zinc-blende ZnSe (-2% biaxial strain in the (110) plane) was studied in r²SCAN+D3(BJ), where its calculated smallest direct gap equals 1.875 eV. Experiment gives unstrained ZnSe (zincblende, F-43m) a band gap of 2.7 eV (298 K). BeZn$_{3}$Te$_{4}$ in I$\bar{4}$2m was studied in r²SCAN, where its lattice constant a equals 6.001 Å, its lattice constant c equals 11.98 Å, its density equals 5.508 g/cm³, its mean distance to the nearest neighbour equals 2.534 Å, its shortest distance from Te to its first shell of neighbours equals 2.469 Å and its longest distance from Te to its first shell of neighbours equals 2.655 Å. Within r²SCAN, NbV2Zn3 in C2/m (on the lattice of NbV2Al3) is found to have a mean distance to the nearest neighbour of 2.669 Å and a mean distance from the Zn site to its 12 nearest neighbours of 2.769 Å. Within PBEsol+D3, Na$_{3}$SeF in Pm$\bar{3}$m is found to have a calculated band gap of 2.2 eV.